Simulation summary

RhF2 + F channel of gas-phase RhF3 dissociation by PBE0-D3(BJ)//ωB97X-D3(BJ) (remark: not checked against measurements) → bond strength (BDE, 0 K) 2.52 eV
one Zr atom on free-standing pristine monolayer 1H-MoTe2 by HSE06+rVV10 on r²SCAN+rVV10 geometries (remark: the same calculation in r2SCAN+rVV10 missed its lab check) → adsorption energy at the most stable site, relative to the isolated atom (positive = bound) 6.34 eV
reaction of H2SO4 with WO2(OH)–OWO2OH (model compound for WO3) that cleaves the W–O linkage in aqueous solution, 3 extra explicit H2O, [preassociated etchant] = 1 M, via initial coordination of the entering group to the metal by ωB97M-V/C-PCM//B3LYP-D4 (remark: this method missed its lab check; includes the metal's uptake of water; the metal may hold too few waters; forms with a further bridge, which can be much lower, were left out) → ΔGRC relative to isolated reactants (T = 25 °C) -8.9 kJ mol⁻¹, Gibbs free energy of the first transition state (W-O bond formation) relative to the separated reactants at 25 °C -11.7 kJ mol⁻¹, G(first intermediate) − G(separated reactants) at 25 °C (intermediate with the bond intact and a new non-water group on the metal) -54.3 kJ mol⁻¹, Gibbs energy of the W–O bond-forming transition state (TS2) at 25 °C measured from the reactants at infinite separation -24.7 kJ mol⁻¹, Gibbs free energy of the second intermediate (bond intact, new non-water ligand on the metal) relative to the separated reactants at 25 °C -41.0 kJ mol⁻¹, TS3 free energy vs. free reactants (W-O bond rupture, 25 °C) -3.7 kJ mol⁻¹
gaseous Ru(allyl)2(CO)2, name: bis(allyl)dicarbonylruthenium by binary-encounter-Bethe (BEB) theory on Hartree-Fock orbitals with an ωB97M-V threshold (remark: not checked against measurements; Hartree-Fock's electronic state may differ from DFT's) → electron-impact ionization rate constant (Maxwellian EEDF, Te = 2 eV) 7.5e-16 m³/s, electron-impact ionization rate constant (Maxwellian EEDF, Te = 3 eV) 5.2e-15 m³/s, electron-impact ionization rate constant (Maxwellian EEDF, Te = 5 eV) 3.1e-14 m³/s, electron-impact ionization rate constant (Maxwellian EEDF, Te = 10 eV) 1.6e-13 m³/s